Simulation summary

| Compound | Symmetry | Case | Method | Remark | Defect formation enthalpy ΔH$_f$ [eV] |
|---|---|---|---|---|---|
| Ag$_5$Hg$_4$P$_8$Cl$_5$ | C2/m, no. 12 | neutral $\mathrm{Cu_{i}}$, 44-atom supercell, elemental reference states | SevenNet-l3i5 (machine-learned potential) | - | 0.34 |
| Ti$_2$NbIn | P4/mmm, no. 123 | neutral $\mathrm{In_{Nb}}$, 32-atom supercell, elemental reference states | r²SCAN | - | -0.25 |
| Sc$_5$Sn$_3$ | P6$_3$/mcm, no. 193 | neutral $\mathrm{v_{Sc}}$ (15-fold site), Sn-rich case, periodic cell with 32 atoms | GGA-PBEsol | - | 1.81 |
| Hf$_3$ZrC$_3$N | Cm, no. 8 | neutral $\mathrm{v_{N}}$ (next to 3 Hf and 3 Zr), 48-atom supercell, elemental reference states | r2SCAN+SOC | doubtful: it includes the strain energy of another functional's geometry | 3.41 |
| CuInAl$_4$O$_8$ | F$\bar{4}$3m, no. 216 | neutral $\mathrm{F_{i}}$, 28-atom supercell, elemental reference states | r2SCAN+D4 | - | -0.86 |
| In$_5$S$_7$ | C2/m, no. 12 | neutral $\mathrm{v_{In}}$ (site 3 of 3), S-rich case, periodic cell with 36 atoms | HSE | doubtful: it includes the strain energy of another functional's geometry | -1.29 |
| Ba$_2$YHfO$_6$ | Fm$\bar{3}$m, no. 225 | neutral $\mathrm{Y_{Ba}}$, 40-atom supercell, elemental reference states | HSE | doubtful: it includes the strain energy of another functional's geometry | -1.88 |
| SnGe$_7$SeTe$_7$ | P1, no. 1 | neutral $\mathrm{Se_{Ge}}$ (site 7 of 7), 32-atom supercell, elemental reference states | HSE | doubtful: it includes the strain energy of another functional's geometry | 1.21 |
| Co5NiCu2 | Pmm2 | neutral Co-on-Cu antisite (next to 10 Co and 2 Cu), 32-atom cell, from the pure elements | r²SCAN | - | -0.40 |
| Ti$_2$AgAl$_3$ | P3m1, no. 156 | neutral $\mathrm{Ti_{Ag}}$, 24-atom supercell, elemental reference states | BEEF-vdW | - | -0.09 |
| La$_2$Ir$_4$InAs$_3$ | P$\bar{4}$m2, no. 115 | neutral $\mathrm{As_{i}}$, 30-atom supercell, elemental reference states | optPBE-vdW | doubtful: it includes the strain energy of another functional's geometry | 1.98 |
| TaW$_3$S$_3$Se$_5$ | Pm, no. 6 | neutral $\mathrm{Se_{S}}$ (site 1 of 3), 24-atom supercell, elemental reference states | r2SCAN-L | doubtful: it includes the strain energy of another functional's geometry | 0.55 |
| Li$_3$Ba$_2$NbN$_4$ | C2/c, no. 15 | neutral $\mathrm{v_{Ba}}$, 60-atom supercell, elemental reference states | AM05 | doubtful: it includes the strain energy of another functional's geometry | 4.39 |
| Hf$_2$PtSe$_4$Te$_2$ | - | neutral $\mathrm{Te_{Se}}$ (site 2 of 4) in a sheet, 27-atom supercell, elemental reference states | r²SCAN | - | 0.72 |
| BaRh$_2$Zn | R3m, no. 160 | neutral $\mathrm{v_{Zn}}$, 32-atom supercell, elemental reference states | GGA-PBEsol | - | 1.88 |
| Ba2Pd3AuSn4 | P-4m2 | neutral B interstitial, 30-atom cell, from the pure elements | PET-OMat-S (machine-learned potential) | - | 2.16 |
| Ca$_2$AgIn$_8$ | P4/mmm, no. 123 | neutral $\mathrm{v_{In}}$ (site 1 of 3), 33-atom supercell, elemental reference states | SevenNet-0 (machine-learned potential) | - | 0.60 |
| ordered MgIn$_{0.5}$Ga$_{0.5}$ | P4/mmm, no. 123 | neutral $\mathrm{In_{Mg}}$, 32-atom supercell, elemental reference states | revTPSS | doubtful: it includes the strain energy of another functional's geometry | 0.28 |
| YSc$_6$InN$_8$ | R3m, no. 160 | neutral $\mathrm{v_{Sc}}$ (site 4 of 6), 48-atom supercell, elemental reference states | BEEF-vdW | doubtful: it includes the strain energy of another functional's geometry | 9.14 |
| TaW$_2$MoSe$_8$ | P$\bar{6}$m2, no. 187 | neutral $\mathrm{Mo_{W}}$, 36-atom supercell, elemental reference states | optB88-vdW | doubtful: it includes the strain energy of another functional's geometry | -0.34 |
| CsCu$_4$S$_3$ | P4/mmm, no. 123 | neutral $\mathrm{v_{Cs}}$, 32-atom supercell, elemental reference states | HSE | doubtful: it includes the strain energy of another functional's geometry | 2.68 |
| Li$_2$Cu$_2$TeO$_6$ | C2/m, no. 12 | neutral $\mathrm{v_{Cu}}$, 33-atom supercell, elemental reference states | HSE | doubtful: it includes the strain energy of another functional's geometry | 4.13 |
| Zr$_5$AlSn$_2$ | C2/c, no. 15 | neutral $\mathrm{Zr_{Al}}$, 32-atom supercell, elemental reference states | HSE | doubtful: it includes the strain energy of another functional's geometry | 2.86 |
| Bi$_4$Sb$_2$SeTe$_8$ | - | neutral $\mathrm{Se_{Sb}}$ in a sheet, 30-atom supercell, elemental reference states | PBEsol+D3(BJ) | doubtful: it includes the strain energy of another functional's geometry | 1.27 |
| Mg$_2$CdZn$_4$O$_7$ | R3m, no. 160 | neutral $\mathrm{Mg_{Zn}}$ (site 1 of 4), 42-atom supercell, elemental reference states | DFT-LDA | doubtful: it includes the strain energy of another functional's geometry | -2.59 |
| Cu$_2$CdGeSe$_4$ | Pc, no. 7 | neutral $\mathrm{Ge_{Cd}}$, 32-atom supercell, elemental reference states | HSE | doubtful: it includes the strain energy of another functional's geometry | 1.92 |
| CoPt$_2$Ni$_2$ | R3m, no. 160 | neutral $\mathrm{v_{Pt}}$ (next to 3 Ni and 9 Pt), 35-atom supercell, elemental reference states | r²SCAN | - | 1.09 |
| CaB$_2$NbO$_6$ | R$\bar{3}$, no. 148 | neutral $\mathrm{v_{Ca}}$, 40-atom supercell, elemental reference states | GGA-PBEsol | - | 3.02 |
| Ba$_8$Pt$_3$Pd$_2$ | C2/m, no. 12 | neutral $\mathrm{Pd_{Pt}}$ (site 2 of 2), 26-atom supercell, elemental reference states | r2SCAN+rVV10 | - | 0.71 |
| Sr3Rh2Cu | R-3c | neutral Sr vacancy, 24-atom cell, from the pure elements | MACE-MPA-0 (machine-learned potential) | doubtful | 2.45 |
| In$_2$GaAl$_3$N$_6$ | R3, no. 146 | neutral $\mathrm{v_{N}}$ (site 1 of 4), 48-atom supercell, elemental reference states | GGA-PBEsol | - | 4.03 |
| K4Ag2SbBi | Amm2 | neutral Bi-on-Sb antisite, 32-atom cell, from the pure elements | GGA-PBEsol | - | 0.29 |